| Formula | Space group | Theory | Fermi-level DOS including spin-orbit effects [per eV per atom] |
|---|---|---|---|
| tetragonal SrIrPdGaSn | #129 | r2SCAN meta-GGA | 0.53 |
| triclinic Y<sub>2</sub>Sn<sub>3</sub> | #2 | r2SCAN meta-GGA | 0.47 |